Computed values

Crystal	Space group	Case	Functional	Calculated min. direct gap [eV]
stannite CuZn2InS4	I-42m	(100) surface, 8.1 Å film	HLE16	2.081